First-principles data

According to RPBE//rev-vdW-DF2, H<sub>2</sub>_ads → 2 H_ads on Rh(111) (CH<sub>2</sub>CHCH<sub>2</sub> precoverage = 2.0 nm⁻²) (in-plane cell area 1.01 nm²) has a reverse activation barrier from the separately adsorbed products of 0.58 eV, an E<sub>TS</sub> relative to the gas-phase reactant of -0.10 eV and a ΔΔE_TS (covered − clean, each vs. gas phase) of 0.09 eV.